Calculated properties

Heusler Pd2HfAl [Fm-3m] | r²SCAN | interband ε2 at 0.5 eV 36 | interband ε2 at 0.75 eV 28 | interband ε2 at 1 eV 45 | interband ε2 at 1.25 eV 26 | interband ε2 at 1.5 eV 15 | interband ε2 at 2 eV 6.5